DFT results

Calculations on CH₃CH₂I(a) → CH₂CH₂I(a) + H(a) on the Ru(0001) surface with a preadsorbed iodine density of 4.9 atoms/nm² (1.02 nm² cell) with r2SCAN+rVV10//rev-vdW-DF2 (remark: not checked against measurements; an adsorbed state may be short-lived) yield a reaction energy (each species adsorbed separately) of 0.49 eV.
With HSE06, we obtain for interstitial H next to interstitial N in wurtzite GaN [P63mc] (net spin 1 μB at charge +1 and 0 μB at charge 0) (remark: such energies were too low in their lab check) a vertical emission energy if radiative (electron capture at charge +1) of 0.67 eV, a vertical photoionization energy (electron release from charge 0) of 2.45 eV, a vertical emission energy if radiative (hole capture at charge 0) of 0.76 eV and a vertical photoionization energy (hole release from charge +1) of 2.55 eV.
With RPBE, we obtain for the fcc Cu(111) / 1 atomic plane of rock-salt TiN(001) / fcc Cu(111) junction (listed from the bottom up, matched at 5:3:5 surface cells, strained by up to 2.3%, each crystal's close-packed rows turned from the last one's by 14° then 14°, the two leads aligned) (remark: the same calculation in r2SCAN missed its lab check; an idealized interface) a work of adhesion (between the lower Cu and the TiN) of 1.10 J/m².
With ωB97M-V/SMD//B3LYP-D4, we obtain for Ge-Ge bond cleavage in Ge(GeH₃)(OH)₂-GeH₃ (a cluster model of germanium) by HF₂⁻ in aqueous solution (6 further explicit waters, etchant at 1 mol/L, associative path) (remark: this method missed its lab check) a Gibbs energy of the reactant complex relative to the separated reactants (25 °C) of 19.4 kJ/mol, a Gibbs energy of the first transition state relative to the separated reactants (Ge-F forms and 2 H transfers, 25 °C) of 63.8 kJ/mol, a Gibbs energy of the first intermediate relative to the separated reactants (adduct, 25 °C) of 36.2 kJ/mol, a Gibbs energy of the second transition state relative to the separated reactants (Ge-Ge breaks, 25 °C) of 123.1 kJ/mol, a Gibbs energy of the second intermediate relative to the separated reactants (with the bond broken and a new group on the center, 25 °C) of 115.1 kJ/mol and a Gibbs energy of the product complex relative to the separated reactants (25 °C) of 7.0 kJ/mol.
With HSE06, we obtain for a V_As–2H complex near the Al₂O₃/As-terminated In₀.₅Ga₀.₅As(001) interface (1.1 Å into the In0.5Ga0.5As from interface 1, the upper As-terminated (001) face of In0.5Ga0.5As against Al2O3) (remark: one site in one model; the passivant doesn't stay bonded at the defect; its depth differs with its charge) a net spin moment (charge state +3) of 0.00 μB.
With r2SCAN molecular dynamics, we obtain for the recoil ejection of InF from the surface of amorphous InGaZnO₄ with 2 F substituted for each O at 7.7 per nm², from the bare surface (kick along the outward normal to the group InF as a whole with ligands that it shared with its neighbours, which has 2 In-O, 3 In-F and 1 F-Zn bonds to the surface and whose In lies 1.78 Å below the highest atom, 1.16 nm² cell at 0 K, one trajectory after a recoil of 9.486 eV, the departing fragment being the kicked atoms with any ligands that hung on them, less any that have broken away) (remark: may be off, as the trajectory didn't conserve energy well; a learned potential made the glass) a kinetic energy of the departing fragment along the normal (at 15.22 fs) of 8.10 eV, a kinetic energy of the departing fragment along the normal (at 31.8 fs) of 6.20 eV, a kinetic energy of the departing fragment along the normal (at 48.55 fs) of 4.99 eV, a kinetic energy of the departing fragment along the normal (at 66.69 fs) of 3.80 eV, a kinetic energy of the departing fragment along the normal (at 90.94 fs) of 2.42 eV and a kinetic energy of the departing fragment along the normal (at 121.6 fs) of 1.42 eV.
Calculations on a pair made of a S dopant on an O site and an In dopant on a Ga site in beta-Ga₂O₃ [C2/m, monoclinic] (charge +1, spin 1/2, on the O site with 3 Ga at a mean 1.91 Å and the Ga site with 6 O at a mean 2.00 Å, about C1 symmetry) with PBEsol on HSE06 geometries (remark: this charge is never the stable one) yield a net spin on all the Ga atoms of 0.01 electrons, a net spin on all the In atoms of 0.04 electrons, a net spin on all the O atoms of 0.53 electrons and a net spin on all the S atoms of 0.42 electrons.
With r2SCAN+rVV10, we obtain for a gain peak (mostly the scissor of CH2 bonded to C and Rh) in the infrared difference spectrum (after less before, reacting groups only, field normal to the surface, 20 cm-1 line width) of the step ZnEt2 → ZnEt* + Et* on bare Rh(111) (1.0 nm² cell) (remark: not checked against measurements; the product may have lower forms) an infrared intensity gained (per cell, as that of one line of the same height) of 1.8 km/mol.
With HSE06, we obtain for an O vacancy with 2 N in place of 2 O beside it near the interface of Al2O3 on Si(001) (0.2 Å into the amorphous Al2O3 from interface 1, the upper (001) face of Si against Al2O3) (remark: one site in one model; shallow levels aren't counted; includes a wider rearrangement of the stack; its rebonding leaves an atom further out short of a bond) a stable charge with the Fermi level at the VBM of Si of 2 e and a stable charge with the Fermi level at the CBM of Si of -2 e.
With harmonic transition-state theory on RPBE//rev-vdW-DF2, we obtain for Mo((CH₃)₃CN)2(N(CH₃)₂)2* → Mo((CH₃)₃CN)2(N(CH₃)₂)* + N(CH₃)₂* on Mo(321) at an B precoverage of 16.2 nm⁻² (1.67 nm² cell) (remark: an adsorbed state may be short-lived; may be too fast, as any rise to the separated fragments isn't counted) a log10 of the forward rate constant in s⁻¹ (200 °C) of 11.3, a log10 of the forward rate constant in s⁻¹ (300 °C) of 11.6 and a log10 of the forward rate constant in s⁻¹ (400 °C) of 11.9.
With transition-state theory with Eckart tunneling on ωB97M-V//ωB97X-D3(BJ), we obtain for the reaction of NbCl₅ with PH₃ to form Nb(PH₂)Cl₄ and HCl in the gas phase (remark: this method missed its lab check on rates) a log10 of the reaction probability per collision (100 °C, high-pressure limit) of -16.3, a log10 of the reaction probability per collision (200 °C, high-pressure limit) of -13.7, a log10 of the reaction probability per collision (300 °C, high-pressure limit) of -12.0 and a log10 of the reaction probability per collision (400 °C, high-pressure limit) of -10.8.
Calculations on Si on Zn's site in Zn4SeS3 [P-43m] (an ordered alloy, with the pure elements as reservoirs) with r2SCAN with HSE06 band edges (remark: not checked against measurements) yield a formation energy with Fermi level in mid gap of 2.10 eV and a most stable charge with Fermi level in mid gap of 2 e.
Calculations on Ca on Hf's site next to Si on Hf's site in monoclinic HfO2 [P21/c] (charge -2) with r²SCAN (remark: such values missed their lab check, which had only other elements) yield an initial-state Hf 4f binding-energy shift from the perfect crystal (one atom 3.8 Å from the defect's centre) of -0.81 eV and an initial-state Hf 4f binding-energy shift from the perfect crystal (one atom 4.5 Å from the defect's centre) of -0.37 eV.
Calculations on an O atom (neighbours In at 2.12 Å (which has 5 O), In at 2.12 Å (6 O), In at 2.18 Å (6 O), Zn at 2.32 Å (5 O)) in amorphous InZnO_x (In/Zn = 5/1) (defect-free, quenched sample 7, 1 eV broadening, energy scale calibrated to ZnO's measured peak) with r2SCAN with a full core hole (remark: not checked against measurements; a learned potential made the glass) yield a peak cross-section of the O K-edge absorption (1st of 3 peaks) of 0.98 Mb, a peak cross-section of the O K-edge absorption (2nd of 3 peaks) of 0.63 Mb and a peak cross-section of the O K-edge absorption (3rd of 3 peaks) of 0.41 Mb.
With rev-vdW-DF2, we obtain for the reaction Al(CH3)3* → Al(CH3)2* + CH3* on Al-terminated Al3Ta(110) precovered with 7.2 Br per nm² (1.4 nm² cell) (remark: this method missed its lab check on clean surfaces' barriers; the surface itself rearranges; the layer rearranges into a lower form than its reference; the layer has a lower arrangement that the search missed; counts from the reactant's rearranged layer; may include a further rebuilding of the surface) an activation barrier from the adsorbed reactant of 0.50 eV.
Calculations on the gas-phase dissociative ionization e⁻ + Al(OH)(Me-amd)2 → Al(Me-amd)2⁺ + OH + 2 e⁻ (Me-amd: N,N'-dimethylacetamidinato) with B2GP-PLYP-D3(BJ)//ωB97X-D3(BJ) (remark: not checked against measurements) yield a thermochemical threshold energy at 0 K of 9.19 eV.